Calculated properties

We ran DFT-LDA on the (110) surface of cubic BAs (F-43m) (20.4 Å film) and found that its IP is 5.23 eV.

When the (100) face of HfSnO₄ (Cmmm) (13.6 Å thick) is calculated with HSE06@PBE, the IP is 8.75 eV.

When the (110) face of rocksalt NaCl (Fm3̄m) (21.8 Å thick) is calculated with PBE+D4, the IP is 6.27 eV. Experimentally, NaCl (Fm-3m) has an ionisation energy of 8.54 eV (photoelectric threshold).

We ran DFT-LDA on the (112̄0) face of ScCdInO₄ (R3m) (8.5 Å thick) and found that its IP is 5.76 eV.

When the (112̄0) face of alpha-LiGaO₂ (R3̄m) (8.7 Å thick) is calculated with r²SCAN+D4, the IP is 6.24 eV.

When a (110) surface slab of AlSb (~9 Å thick, outermost Sb replaced by P) is calculated with DFT (PBE), the IP is 5.07 eV.

When the (001) surface of ZnSn2O5 (Cmcm) (10.3 Å film) is calculated with revTPSS, the IP is 6.60 eV.

When the (100) face of CuBiOTe (P4/nmm) (4.0 Å thick) is calculated with r2SCAN meta-GGA, the IP is 3.74 eV.